When S_Te⁰ (next to 3 W) in WVS3Te (P3m1) (36-atom cell) is calculated with HSE06+D3(BJ), the total spin moment m$_s$ of the cell is 6.401 μ_B and the maximum atom-resolved spin moment is 1.277 μ_B.
When neutral $\mathrm{La_{Tl}}$ (site 1 of 2) in LaYTl$_2$S$_4$ (No. 10) (32 atoms/cell) is calculated with LAK (remark: doubtful), the total spin moment m$_s$ of the cell is 2 μ_B.
When neutral $\mathrm{As_{Co}}$ in YHfCoAs$_2$ (No. 186) (30 atoms/cell) is calculated with PBEsol (remark: doubtful: the moment doesn't fit the electron count, so bands are partly filled on this k-mesh), the total spin moment m$_s$ of the cell is 0.778 μ_B and the maximum atom-resolved spin moment is 0.244 μ_B.
When neutral $\mathrm{V_{P}}$ (site 3 of 7) in InGa$_3$Al$_3$P$_7$ (No. 160) (42 atoms/cell) is calculated with LDA (remark: doubtful), the total spin moment m$_s$ of the cell is 0.375 μ_B and the maximum atom-resolved spin moment is 0.097 μ_B.
We ran r2SCAN on $\mathrm{C_{N}}$ (site 2 of 4) in ordered Y$_3$Sc$_{0.5}$Ga$_{0.5}$N$_4$ (No. 166) (1 out of 24) and found that its total spin moment m$_s$ of the cell is 1 μ_B.
We ran OFR2 on Zn substituting for Ga (site 2 of 2) in CaGa4O7 (C2/c) (1 in 8) and found that its total spin moment m$_s$ of the cell is 1 μ_B and its maximum atom-resolved spin moment is 0.230 μ_B.
We ran mTASK on Ga substituting for Pb in alpha-PbO2 (Pbcn) (1 in 8) and found that its total spin moment m$_s$ of the cell is 1 μ_B and its maximum atom-resolved spin moment is 0.496 μ_B.
We ran PBEsol on neutral $\mathrm{Li_{i}}$ in RbAsO$_2$ (No. 57) (32 atoms/cell) and found that its total spin moment m$_s$ of the cell is 1 μ_B and its maximum atom-resolved spin moment is 0.111 μ_B.
When $\mathrm{N_{O}}$ in BaP$_2$O$_4$H$_4$ (No. 68) (1 out of 16) is calculated with rVV10, the total spin moment m$_s$ of the cell is 1 μ_B and the maximum atom-resolved spin moment is 0.520 μ_B.
We ran r2SCAN on a neutral Se vacancy (site 3 of 5) in Sn3GeS3Se5 (P3m1) (48-atom cell) (remark: doubtful) and found that its total spin moment m$_s$ of the cell is 0.125 μ_B and its maximum atom-resolved spin moment is 0.020 μ_B.
When $\mathrm{Ge_{N}}$ in CuH$_6$N$_2$Br (No. 15) (1 out of 12) is calculated with r2SCAN0 (remark: doubtful), the total spin moment m$_s$ of the cell is 0.000 μ_B and the maximum atom-resolved spin moment is 0.155 μ_B.
When $\mathrm{P_{O}}$ (next to 4 Sc) in ScO$_2$ (No. 12) (1 out of 16) is calculated with TASK, the total spin moment m$_s$ of the cell is 1 μ_B and the maximum atom-resolved spin moment is 0.332 μ_B.
We ran r2SCAN+rVV10 on $\mathrm{Mn_{Cd}}$ in cadmoselite (CdSe) (1 out of 18) and found that its total spin moment m$_s$ of the cell is 5 μ_B and its maximum atom-resolved spin moment is 4.436 μ_B.
We ran N12-SX on $\mathrm{Cl_{S}}$ (2-fold site) in RbFeS$_2$ (No. 12) (1 out of 20) and found that its total spin moment m$_s$ of the cell is 1 μ_B and its maximum atom-resolved spin moment is 3.183 μ_B.
When neutral $\mathrm{Hf_{Ba}}$ (site 1 of 2) in ordered BaHf$_{0.75}$Ti$_{0.25}$O$_3$ (No. 38) (40 atoms/cell) is calculated with r2SCAN, the total spin moment m$_s$ of the cell is 2 μ_B and the maximum atom-resolved spin moment is 0.605 μ_B.
We ran PBEsol+D3(BJ) on $\mathrm{N_{O}}$ (site 1 of 2) in LuH$_2$O$_2$Cl (No. 62) (1 out of 16) and found that its total spin moment m$_s$ of the cell is 1 μ_B and its maximum atom-resolved spin moment is 0.704 μ_B.
We ran r2SCAN on $\mathrm{Mn_{V}}$ (site 1 of 4) in HfNbV$_2$C$_4$ (No. 160) (doped with 25% manganese) (remark: doubtful) and found that its total spin moment m$_s$ of the cell is 2.053 μ_B.
When $\mathrm{Zr_{Sc}}$ (site 2 of 2) in ordered Sc$_{0.4}$In$_{0.2}$Al$_{0.4}$N (No. 107) (1 out of 10) is calculated with HLE17 (remark: doubtful), the total spin moment m$_s$ of the cell is 0.333 μ_B and the maximum atom-resolved spin moment is 0.063 μ_B.
When $\mathrm{N_{O}}$ (next to 4 In) in ordered In$_{1.5}$Al$_{0.5}$O$_3$ (No. 187) (1 out of 18) is calculated with PBEsol, the total spin moment m$_s$ of the cell is 1 μ_B and the maximum atom-resolved spin moment is 0.344 μ_B.
We ran SCAN on $\mathrm{Cl_{C}}$ in cubic diamond (C) (1 out of 54) (remark: doubtful) and found that its total spin moment m$_s$ of the cell is 2.927 μ_B.
We ran EV93 on Fe substituting for Mn in Sr2MnS2F2 (P-4m2) (1 in 4) and found that its total spin moment m$_s$ of the cell is 0.999 μ_B and its maximum atom-resolved spin moment is 4.134 μ_B.
We ran r2SCAN on neutral $\mathrm{O_{i}}$ in MnAu$_2$Al (No. 194) (32 atoms/cell) (remark: doubtful) and found that its total spin moment m$_s$ of the cell is 34.37 μ_B.
We ran r2SCAN+D3(BJ)-ATM on $\mathrm{Bi_{Cd}}$ in Cu$_2$CdSiS$_2$Se$_2$ (No. 5) (1 out of 4) (remark: doubtful: the moment doesn't fit the electron count, so bands are partly filled on this k-mesh) and found that its total spin moment m$_s$ of the cell is 0.778 μ_B and its maximum atom-resolved spin moment is 0.240 μ_B.
We ran mTASK on $\mathrm{Ge_{N}}$ (4-fold site) in N$_2$H$_3$I$_3$ (No. 11) (1 out of 8) and found that its total spin moment m$_s$ of the cell is 1.002 μ_B and its maximum atom-resolved spin moment is 0.324 μ_B.
We ran r2SCAN on $\mathrm{Pt_{Ag}}$ (4-fold site) in Ag$_2$SiS$_3$ (No. 14) (1 out of 8) and found that its total spin moment m$_s$ of the cell is 1 μ_B and its maximum atom-resolved spin moment is 0.364 μ_B.
When $\mathrm{La_{Sr}}$ in Cs$_2$SrMgBr$_6$ (No. 225) (doped with 25% lanthanum) is calculated with PBEsol (remark: doubtful: the moment doesn't fit the electron count, so bands are partly filled on this k-mesh), the total spin moment m$_s$ of the cell is 0.750 μ_B and the maximum atom-resolved spin moment is 0.349 μ_B.
We ran r2SCAN+D3(BJ) on neutral $\mathrm{Be_{i}}$ in ordered Na$_{0.5}$Li$_{0.5}$BeAs (No. 164) (54 atoms/cell) (remark: doubtful: the moment doesn't fit the electron count, so bands are partly filled on this k-mesh) and found that its total spin moment m$_s$ of the cell is 1.25 μ_B and its maximum atom-resolved spin moment is 0.175 μ_B.
We ran r2SCAN on $\mathrm{Rb_{Ra}}$ in Ra$_2$ZrSnO$_6$ (No. 225) (1 out of 8) (remark: doubtful) and found that its total spin moment m$_s$ of the cell is 1 μ_B.
We ran PBEsol on Cd substituting for Y in M'-YTaO4 (P2/c) (1 in 4) and found that its total spin moment m$_s$ of the cell is 0.988 μ_B and its maximum atom-resolved spin moment is 0.125 μ_B.
We ran PBEsol on a neutral U vacancy in UPdCu4 (F-43m) (24-atom cell) (remark: doubtful: the moment doesn't fit the electron count, so bands are partly filled on this k-mesh) and found that its total spin moment m$_s$ of the cell is 4.519 μ_B and its maximum atom-resolved spin moment is 1.284 μ_B.
When Ga substituting for Sn in K2SrSnBr6 (R3) (1 in 4) is calculated with r2SCAN, the total spin moment m$_s$ of the cell is 1 μ_B and the maximum atom-resolved spin moment is 0.387 μ_B.
We ran optB86b-vdW on neutral $\mathrm{V_{In}}$ in ordered YIn$_{0.5}$Al$_{0.5}$N$_2$ (No. 6) (32 atoms/cell) and found that its total spin moment m$_s$ of the cell is 3 μ_B and its maximum atom-resolved spin moment is 0.423 μ_B.